{"formula": "Rh(111) (clean surface)", "case": "surface Rh atom (bonded to 9 Rh, and to 2 O of the adsorbate; 0.1 Å above the adsorbate-free surface's top heavy atom; one of 2 alike) beside intact adsorbed RuO4, coverage 1.01 per nm²", "xc": "RPBE ΔSCF on r²SCAN+rVV10 geometries", "remark": "its lab check passed, but had no case like this; partly dissociated, with a bond stretched by over 18%; at best metastable, as a reacted form is lower", "Rh 3d5/2 binding energy (referenced to the Fermi level, calibrated to one measured line) [eV]": 307.39, "rhodium 3d5/2 core-electron binding energy shift (ΔCEBE) from the same level in the substrate [eV]": 0.17}